Simulation summary

Calculations on MoWN$_{2}$ in Pmm2 with GGA-PBE yield a bulk modulus B$_{0}$ of 355 GPa.
With GGA-PBE, we obtain for Pt$_{2}$TiZrSi$_{2}$ in Pmn2$_{1}$ a V/N of 16 Å³/atom.
Calculations on Al$_{3}$Mg in Cmmm with r²SCAN yield an average DOS within approximately ±0.4 eV of the Fermi level of 0.326 states/eV per atom.
With GGA-PBEsol, we obtain for Se substituting for Br in double perovskite Cs2AgInBr6 in Fm-3m (8.33% Se) an a of 10.91 Å, an average distance from the dopant site to its 2 nearest neighbors of 2.613 Å and a volumetric strain based on volume per atom of -0.194 %.
With GGA-PBEsol, we obtain for a (110) surface slab of CdSe (about 8 Å thick, with S for the outermost Se) a calculated band gap of 0.4 eV.
Calculations on a (11-20) surface slab of VB$_{2}$ (about 8 Å thick, with Mo for the outermost V) with GGA-PBE yield a ⟨d$_{NN}$⟩ of 1.896 Å, a vertical height h between the lowest and highest atoms of 6.144 Å and a substituent–host nearest-neighbor distance in the film of 2.247 Å.
Calculations on Pt$_{8}$GeSi$_{3}$ in Pm with PET-OMat-S (machine-learned potential) yield a polycrystalline shear modulus in the Voigt-Reuss-Hill approximation of 38.74 GPa, a Hill Young's modulus E$_{H}$ of 108.1 GPa, a max. Γ phonon freq. (computed cell) of 412.4 cm-1, a Poisson's ratio (Hill) of 0.395, a longitudinal acoustic velocity (polycrystalline average) of 3.789 km s⁻¹ and a polycrystalline shear wave velocity of 1.578 km s⁻¹.
With r²SCAN, we obtain for HgCdTe$_{2}$ in P3m1 a V/N of 35 Å³/atom.
Calculations on Si$_{3}$Ge$_{3}$N$_{8}$ in Pm with PBEsol+D3(BJ) yield a calculated largest eigenvalue gap in the neighborhood of the Fermi level of 3.377 eV and a calculated electronic gap between occupied and empty levels of 3.377 eV.
Calculations on the (10-11) surface of Ba$_{2}$N in R-3m (10.1 Å film) with r²SCAN yield an E$_{vac}$ − E$_{F}$ of 2.0 eV.
Calculations on the (100) surface of FeB-type TiSi in Pnma (9.8 Å film) with rVV10 yield an E$_{vac}$ − E$_{F}$ of 3.2 eV.
Calculations on AlSi11Ge12 in P3m1 with LDA yield a calculated largest eigenvalue gap in the neighborhood of the Fermi level of 0.236 eV and a calculated electronic gap between occupied and empty levels of 0.000 eV.
Calculations on a (10-10) surface slab of SnKAs (about 7 Å thick, with Bi for the outermost As) with GGA-PBEsol (remark: doubtful) yield an average DOS within approximately ±0.2 eV of the Fermi level of 0.515 states/eV per atom.
Calculations on ZrCs$_{2}$PAs in Immm with GGA-PBE yield an a of 5.177 Å, a unit-cell parameter b of 5.328 Å, a c-axis lattice parameter of 15.06 Å, a ρ of 3.700 g/cm3, a ⟨d$_{NN}$⟩ of 2.985 Å and a minimum nearest-neighbour distance of 2.588 Å.
With PBEsol+D3, we obtain for Br substituting for Se (site 2 of 2) in Al4TeSe2S in P3m1 (1 in 8) (remark: doubtful: the moment doesn't fit the electron count, so bands are partly filled on this k-mesh) a total magnetic moment per cell of 0.778 μ_B and a highest spin moment of any atom of 0.136 μ_B.
With GGA-PBEsol, we obtain for the (110) surface of L10 NiFe in P4/mmm (10.5 Å film) a net magnetic moment μ of 1.7 μB/atom.
With PET-MAD-S 1.6 (machine-learned potential), we obtain for the (100) surface of Al$_{2}$PAs in P-4m2 (17.9 Å film) a surface energy σ of 0.9 J m-2.
Calculations on the (110) surface of B2 CsH (21.8 Å film) with HSE yield a calculated direct band gap of 3.515 eV. In the lab, CsH (Fm-3m) shows a band gap of 4.4 eV (at zero pressure).
Calculations on a sheet of Sb2Te3 in R-3m (2 layers) with r²SCAN yield a calculated direct band gap of 0.530 eV.
With GGA-PBEsol, we obtain for SnPtY in F-43m a V/N of 24 Å³/atom.
Calculations on the (010) surface of ZrHfO$_{4}$ in Pc (5.0 Å film) with HSE06@PBE yield a conduction band minimum below the vacuum level of 3.2 eV.
Calculations on the (010) surface of MoW in Cmmm (6.7 Å film) with GGA-PBE yield a ⟨d$_{NN}$⟩ of 2.685 Å, a slab thickness between the outermost nuclei of 4.357 Å and a minimum nearest-neighbour distance of 2.662 Å.
With LDA, we obtain for a neutral N vacancy ($\mathrm{V_{N}}$) in In$_{2}$NP in P3m1 (36-atom cell, from the pure elements) (remark: doubtful: it includes the strain energy of another functional's geometry) a formation energy of 1.2 eV.
Calculations on a 2D sheet of SiS$_{2}$ in P2$_{1}$/c (1 layer) with PBE+D3(BJ) yield a cleaving energy of 0.3 J m-2.